Computed values

According to HSE06+D3, Mg2H2O3 in P-3m1 has a volume of 8 Å³ per atom.